Q: What does hybrid DFT (HSE06) give for the vacancy-Sn pair (Vac_Ga–Sn_Ga) in zinc blende gallium arsenide [F-43m, No. 216] (global-minimum configuration found for each charge state)?
A: The acceptor ionization energy (0/-) is 0.29 eV, the rate of change with pressure of ET − EV for the (0/-1) level is -17 meV/GPa and the d(EC − ET)/dp, 0/-1 level is 134 meV/GPa.